Calculated properties

Task: estimate the r²SCAN+rVV10 result for Mo2S in P4/nmm.
Answer: magnetic moment per atom 0.00 μB per atom

Task: estimate the DFT (r2SCAN) result for RbAu in P-4m2.
Answer: magnetic moment per atom 0.00 μB per atom

Task: estimate the rev-vdW-DF2 result for K4H3Cl in Pm-3m, cubic.
Answer: magnetic moment per atom 0.00 μB per atom

Task: estimate the DFT (PBEsol) result for YPd2Be4 in I4/mmm, tetragonal.
Answer: magnetic moment per atom 0.00 μB per atom